Cs4CdAsP (space group No. 160), (11-20) surface plane, film thickness 6.2 Å by HSE06@PBE => ionization energy 2.0 eV
Ga4Se3S, Cd substituting for Ga (site 4 of 4) in a sheet, 1 in 16 by PBEsol (remark: doubtful) => ionization energy 5.7 eV
GeSb2Se2Te2 (space group R3m), sheet, 2 layers by TPSS (remark: doubtful) => ionization energy 4.7 eV
CaZn2Sb2 (space group No. 164), (11-20) surface plane, film thickness 8.8 Å by LDA => ionization energy 4.0 eV
PbSO3 (space group No. 11), (0 1 0) surface plane, film thickness 10.6 Å by RPBE => ionization energy 5.8 eV
wurtzite CdTe, (10-10) surface plane, film thickness 8.1 Å by HSE06@PBE => ionization energy 5.8 eV; vs measured: CdTe (F-43m): ionisation energy = 5.8 eV
Bi2Sb2SeTe5 (space group No. 8), 2D sheet, layer count 1 by PBE+D3(BJ) (remark: doubtful) => ionization energy 5.1 eV
wurtzite CdO (space group P63mc), (11-20) surface, 7.3 Å film by PBEsol => ionization energy 6.0 eV